RuAl [Pm3̄m], Va_Ru defect by r2SCAN (remark: this method missed its lab check on diffusion in compounds; uses lower magnetic states in which it wasn't relaxed) -> effective formation energy (stoichiometric crystal at 300 °C) 1.53 eV
Cl occupying the oxygen site in amorphous 3:2:1 In-Ga-Zn oxide by DD-PBE0 (remark: a learned potential made the glass; not checked against measurements) -> standard deviation over sites of the reaction energy of filling the O vacancy (from ½Cl2, charge 0 when empty and +1 when filled, Fermi level at the conduction band minimum) 0.70 eV, standard deviation over sites of the reaction energy of filling the O vacancy (from ½Cl2, charge +2 when empty and +1 when filled, Fermi level at the conduction band minimum) 0.60 eV
splitting of MoO(OH)Cl₂* into co-products MoOCl₂* and OH* on the (110) face of molybdenum by RPBE//rev-vdW-DF2 (remark: the saddle has no imaginary mode on a rigid slab; further bonds break past the saddle) -> activation barrier from the adsorbed reactant 0.27 eV
a-SiCN:H with 39 at.% H (modeled as Si₃₆N₂₂C₂₈H₅₄), reaction Si-C + H2O → Si-OH + H-C of one molecule with one Si-C bond, at one 1.92 Å bond picked for a low transition state, with the attacked Si bonded to 2 N and 2 C, and the leaving C to 1 H and 3 Si at angles of 93°, 102° and 146° to the bond by r2SCAN+rVV10 (remark: barely checked against measurements; the glass is a bond-switching model; probably about 0.2 eV too low, to judge by coupled cluster on molecules) -> transition-state energy (relative to the free gas and the empty glass) 0.51 eV, activation barrier (from the molecule's lowest state beside the bond) 0.93 eV
free-standing (110) slab of polar orthorhombic (Pca21) HfO₂ with 8 cation layers, polar axis c, with 3 HF taken up on each face per 36 Å² cell by r2SCAN+rVV10 (remark: not checked against measurements) -> change from the bulk in the spacing between cation layers 1 and 2 (counted from the surface, mean of both faces) 2.7 %, change from the bulk in the spacing between cation layers 2 and 3 (counted from the surface, mean of both faces) -1.5 %, change from the bulk in the spacing between cation layers 3 and 4 (counted from the surface, mean of both faces) 2.0 %, change from the bulk in the spacing between cation layers 4 and 5 (counted from the surface, mean of both faces) -1.1 %
aqueous cleavage of the Si-As bond of Si(OH)3-AsH2 (a cluster model of arsenic-doped silicon) by water, 3 further explicit waters, in pure water, associative path by ωB97M-V/SMD//B3LYP-D4 (remark: this method missed its lab check; the change with temperature is unreliable) -> Gibbs energy barrier at 80 °C (largest rise from the reactants or any minimum reached first) 80.5 kJ/mol, log10 of the Eyring rate per bond in s⁻¹ (80 °C, in pure water) 1.0, Gibbs energy barrier at 160 °C (largest rise from the reactants or any minimum reached first) 91.9 kJ/mol, log10 of the Eyring rate per bond in s⁻¹ (160 °C, in pure water) 1.9
Al(acac)(CH₃)₂(ads) on Rh(111), acac: acetylacetonate by detailed balance with unit sticking on rev-vdW-DF2 (remark: this method missed its lab check on binding energies; a bond is so stretched that an adsorbate may be little more than its pieces; some starts fell apart, so it may be short-lived) -> log10 of the desorption rate constant in s⁻¹ (200 °C) -2.6, log10 of the desorption rate constant in s⁻¹ (300 °C) 1.5, log10 of the desorption rate constant in s⁻¹ (400 °C) 4.4
decomposition of surface-bound CH₃CHO to surface-bound CH₃CO and hydrogen adatom on Cu(111) by rev-vdW-DF2 (remark: not checked against measurements) -> reaction energy (each species adsorbed separately) 0.23 eV
clean monoclinic WO₃(001), ordered monolayer of the phosphonic acid C11H25O3P (R-PO(OH)2 → RPO3H* + H*, R = undecyl, H* on a surface anion), 3.69 molecules per nm², 2 per cell by rev-vdW-DF2 (remark: this kind of calculation missed its lab check; such tilts were far too large; protons moved, so the layer isn't quite the equation's product) -> mean tilt of the tails from the surface normal 50 degrees
the gas-phase dissociation Ru(C2H4)(CO)3 → Ru(CO)3 + C2H4 by ωB97M-V//ωB97X-D3(BJ) (remark: not checked against measurements) -> bond dissociation energy at 0 K 1.44 eV
Ge–Sn bond cleavage in GeH₂(OH)-SnH₃ (a cluster model of GeSn) by HF in aqueous solution, 3 further explicit waters, etchant at 1 mol/L, an alternative to the lowest path found, associative path by r2SCAN-D4/SMD//B3LYP-D4 (remark: this method missed its lab check; rough, as a constrained structure stands in for a saddle) -> Gibbs energy barrier at 25 °C (largest rise from the reactants or any minimum reached first) 103.9 kJ/mol
one extra Al atom in a BPSG network with three B and two P to every 14 Si, charge +1, mean over cells by PBEsol on r2SCAN geometries (remark: not checked against measurements; the glass is a bond-switching model) -> barrier to migrate 10 Å from its lowest site 4.32 eV